{"compound": "gaseous GaH2(NiPr2)", "system": "name: (diisopropylamido)dihydridogallium", "method": "binary-encounter-Bethe (BEB) theory on Hartree-Fock orbitals with an ωB97M-V threshold", "remark": "not checked against measurements", "total electron ionization cross section at 50 eV [Å²]": 20.2, "total electron ionization cross section at 70 eV [Å²]": 21.6, "total electron ionization cross section at 100 eV [Å²]": 21.1, "total electron ionization cross section at 200 eV [Å²]": 16.9, "total electron ionization cross section at 500 eV [Å²]": 10.1, "total electron ionization cross section at 1000 eV [Å²]": 6.21}
{"compound": "gaseous GaMe(OMe)", "system": "name: methoxo(methyl)gallium", "method": "binary-encounter-Bethe (BEB) theory on Hartree-Fock orbitals with an ωB97M-V threshold", "remark": "not checked against measurements", "total electron ionization cross section at 50 eV [Å²]": 9.65, "total electron ionization cross section at 70 eV [Å²]": 10.3, "total electron ionization cross section at 100 eV [Å²]": 10.2, "total electron ionization cross section at 200 eV [Å²]": 8.38, "total electron ionization cross section at 500 eV [Å²]": 5.16, "total electron ionization cross section at 1000 eV [Å²]": 3.23}
{"compound": "gaseous IrCp(PF3)", "system": "name: (cyclopentadienyl)(trifluorophosphine)iridium", "method": "binary-encounter-Bethe (BEB) theory on Hartree-Fock orbitals with an ωB97M-V threshold", "remark": "not checked against measurements; Hartree-Fock's electronic state may differ from DFT's; a ground state's spin is unsure", "total electron ionization cross section at 50 eV [Å²]": 18.9, "total electron ionization cross section at 70 eV [Å²]": 20.6, "total electron ionization cross section at 100 eV [Å²]": 20.6, "total electron ionization cross section at 200 eV [Å²]": 17.1, "total electron ionization cross section at 500 eV [Å²]": 10.5, "total electron ionization cross section at 1000 eV [Å²]": 6.48}
{"compound": "gaseous Zr(OtBu)", "system": "name: (tert-butoxo)zirconium", "method": "binary-encounter-Bethe (BEB) theory on Hartree-Fock orbitals with an ωB97M-V threshold", "remark": "not checked against measurements; Hartree-Fock's electronic state may differ from DFT's", "total electron ionization cross section at 50 eV [Å²]": 16.9, "total electron ionization cross section at 70 eV [Å²]": 17.5, "total electron ionization cross section at 100 eV [Å²]": 16.8, "total electron ionization cross section at 200 eV [Å²]": 13.1, "total electron ionization cross section at 500 eV [Å²]": 7.68, "total electron ionization cross section at 1000 eV [Å²]": 4.65}